Simulation summary

Q: What does PBE+D3(BJ) give for a neutral selenium vacancy (VSe) (6-fold site) in rhombohedral Sb₂Se₃ (R-3m, rhombohedral) (supercell of 35 atoms) (remark: doubtful)?
A: The total magnetization of the cell is 0.219 Bohr magnetons and the highest spin magnetic moment among all atomic sites is 0.007 Bohr magnetons.

Task: estimate the PBE+D3(BJ) result for a neutral gallium antisite on the indium site (GaIn) in InGa₃Se₂S₂ (P3m1, trigonal) (supercell of 32 atoms).
Answer: average outward relaxation of the first-neighbor shell around the defect -0.135 angstrom and greatest distance moved by any host atom 0.160 angstrom